{"compound": "SrTa2O6 (strontium metatantalate)", "space_group": "C2/m", "method": "r2SCAN meta-GGA", "average self-force constant of Sr [N/m]": 111, "average self-force constant of Ta [N/m]": 618, "average self-force constant of O [N/m]": 246}
{"compound": "Ba4 Bi2 O9", "space_group": "P-1", "method": "r²SCAN with spin–orbit coupling", "remark": "The undoped crystal's own electrons and holes change the coefficient by 10 μV/K or more up to 10¹⁸ per cm³ at 900 K, and the second set's often at heavier doping and lower temperature too. Those values hang on the gap, and on giving electrons and holes the same relaxation time. r2SCAN usually makes a gap too narrow. HSE06 gives these bands a gap of 2.25 eV; The holes are so heavy that they may hop rather than move in bands, which the calculation assumes", "thermopower S (undoped, T = 900 K) [μV K⁻¹]": -753}
{"compound": "Bi2SiO5", "space_group": "C2/c", "method": "r2SCAN meta-GGA", "max. polar LO freq. [cm^-1]": 985}
{"compound": "Na2CO3", "space_group": "C2/m", "system": "electrons", "method": "HSE06 with spin–orbit coupling", "peak τ-scaled power factor σS²/τ at room temperature [×10¹⁰ W/(m K² s)]": 3.3, "peak τ-scaled power factor σS²/τ at 600 K [×10¹⁰ W/(m K² s)]": 9.1, "peak τ-scaled power factor σS²/τ at 900 K [×10¹⁰ W/(m K² s)]": 16}
{"compound": "ordered In0.5Ga0.5AlO3", "space_group": "C2/c", "system": "p-type carriers", "method": "HSE06 with spin–orbit coupling", "thermopower S with 1e+18 carriers/cm³ at room temperature [μV K⁻¹]": 629, "thermopower S with 1e+19 carriers/cm³ at room temperature [μV K⁻¹]": 432, "thermopower S with 1e+20 carriers/cm³ at room temperature [μV K⁻¹]": 243, "thermopower S with 1e+21 carriers/cm³ at room temperature [μV K⁻¹]": 88}
{"compound": "NbO2", "space_group": "I41/a", "system": "holes", "method": "HSE06 with spin–orbit coupling", "thermopower S with 1e+18 carriers/cm³ at 900 K [μV K⁻¹]": 389, "thermopower S with 1e+19 carriers/cm³ at 900 K [μV K⁻¹]": 635, "thermopower S with 1e+20 carriers/cm³ at 900 K [μV K⁻¹]": 444, "thermopower S with 1e+21 carriers/cm³ at 900 K [μV K⁻¹]": 247}
{"compound": "ordered PtSe0.25S0.75", "space_group": "P-4m2", "system": "p-type carriers", "method": "HSE06 with spin–orbit coupling", "thermopower S with 1e+18 carriers/cm³ at 900 K [μV K⁻¹]": 755, "thermopower S with 1e+19 carriers/cm³ at 900 K [μV K⁻¹]": 559, "thermopower S with 1e+20 carriers/cm³ at 900 K [μV K⁻¹]": 367, "thermopower S with 1e+21 carriers/cm³ at 900 K [μV K⁻¹]": 195}
{"compound": "Ga2 Mn1 S1 Te3", "space_group": "P1", "method": "r²SCAN+rVV10 and PBEsol+U", "electronic contribution to the dielectric constant": 8.89, "ionic permittivity": 2.75, "index of refraction (n)": 2.98, "optical anisotropy Δn": 0.181, "sub-gap reflectivity R": 0.248, "high-frequency polarizability α∞ [Å³ per formula unit]": 34.7}